First-principles data

With DFT-r2SCAN, we obtain for Mo₉W₂Nb (Immm) (under biaxial strain of +1.5% in the (010) plane) a lattice parameter a of 4.545 angstrom, a unit-cell edge length b of 8.829 angstrom, a c-axis lattice parameter of 9.640 angstrom, a crystal density of 11.37 g/cm3, a ⟨d_NN⟩ of 2.711 angstrom and a minimum distance from W to its nearest neighbors of 2.721 angstrom.
Calculations on SiC₂N₄ (Pn3̄m) with N12-SX yield a calculated smallest direct gap of 5.762 eV.
Calculations on ZrTi2Pt3Si3 (P3m1) with DFT (LDA) (remark: doubtful: it includes the strain energy of another functional's geometry) yield a formation energy from the elements of -1.00 eV atom⁻¹.
Calculations on double perovskite Sr2AlTaO6 (Fm-3m) (+1% biaxial strain in the (110) plane) with optB88-vdW yield a ΔE vs. the undeformed cell of 2.771 meV per atom and an average in-plane stress (σ_xx + σ_yy)/2 (tensile > 0) of 3.644 GPa.
With rMS-RPBEl, we obtain for Cs2AuSb (Cmcm) a formation energy from the elements of -0.50 eV atom⁻¹.
With DFT-PBEsol, we obtain for Hf2PdSi2 (Immm) an average volume per atom of 16.2 Å³ per atom.
With PET-MAD-S 1.6 (machine-learned potential), we obtain for W₅Ta₂ (I4/mmm) a formation energy from the elements of -0.04 eV atom⁻¹.
With DFT-PBEsol, we obtain for HfNa₂Rb₂Te₄ (C222) (lattice parameters set to Cs₂Na₂HfTe₄ values) a calculated E_gap of 1.91 eV.
With PET-OMat-S (machine-learned potential), we obtain for AuCuTlRbI₄ (C2) ([100] axis strained by +1%, remaining dimensions unchanged) a wavenumber of the lowest-lying optical phonon at the Brillouin zone centre (negative if imaginary) of 16.79 cm⁻¹.
Calculations on B4 MgSe with DFT (LDA) yield an average volume per atom of 25.4 Å³ per atom.
With DFT-r2SCAN, we obtain for ordered Zn₀.₅Hg₀.₅Se (Cm) a hole conductivity effective mass (directional harmonic mean) of 0.111 m₀ and a maximum zone-centre vibrational frequency of the computational cell of 212.1 cm⁻¹.
Calculations on Al₄Rh₃Ru (Pmmm) with SevenNet-l3i5 (machine-learned potential) (remark: without LO-TO splitting) yield a maximum zone-center phonon frequency (no LO-TO splitting) of 324 cm⁻¹.
Calculations on Co₃Mn (Pm3̄m) with DFT-HSE06 (remark: without LO-TO splitting) yield a maximum zone-center phonon frequency (no LO-TO splitting) of 300 cm⁻¹.
Calculations on Gd2MnFe2 (Immm) (at 2.5 GPa) with DFT-PBEsol yield a wavenumber of the lowest-lying optical phonon at the Brillouin zone centre (negative if imaginary) of 105.6 cm⁻¹.
With DFT-r2SCAN, we obtain for Cu₃SrO₄ (Cmmm) (remark: doubtful) a maximum local spin moment of 0.573 Bohr magnetons and a density of electronic states g(E) within roughly 0.4 eV on either side of the Fermi level of 0.357 states/eV per atom.
Calculations on RbLuS2 (P63/mmc) with DD-RSH-CAM+SOC yield a calculated smallest direct gap of 4.889 eV.